{"compound": "bare Cu(111)", "system": "surface Cu atom (bonded to 9 Cu, and to N of the adsorbate; 0.2 Å above the adsorbate-free surface's top heavy atom; one of 2 alike) beside intact adsorbed Sn(NMe2)4, coverage 0.67 per nm²", "method": "r²SCAN on r²SCAN+rVV10 geometries", "remark": "partly dissociated, with a bond stretched by over 18%; at best metastable, as a reacted form is lower", "net Bader charge of the copper atom in the ground state [e]": 0.20, "q_Bader(Cu) with the core hole (hole charge included) [e]": 0.69}